According to DD-PBE0 on HSE06 geometries, a nitrogen substitutional on oxygen neighboring a hafnium substitutional on yttrium in cubic Y₂O₃ in No. 206 (charge -1, spin 1/2, on the Y site with 6 O at a mean 2.28 Å, about C1 symmetry, nucleus: Y with 6 O at 2.24 to 2.36 Å, 3.8 Å from the atom with the most spin) (remark: hardly checked against measurements for such a metal; the orbital term is left out, and may be large; the isotropic part lacks core polarization) has an isotropic ⁸⁹Y hyperfine coupling a of -28.5 MHz and an axial ⁸⁹Y hyperfine coupling b (A∥ = a + 2b) of -3.22 MHz.